Simulation summary

When the reaction SnCl2(g) → SnCl2* (addition to dangling bonds; the Sn atom bridges the two sites) at the two atoms of one dimer (bare Ge and bare Ge) on bare Ge(001)-2×1 surface (2.56 nm² cell) is calculated with r2SCAN+rVV10, the length of the new Sn-Ge bond in the product (shorter of two) is 2.67 Å and the length of the new Sn-Ge bond in the product (longer of two) is 2.70 Å.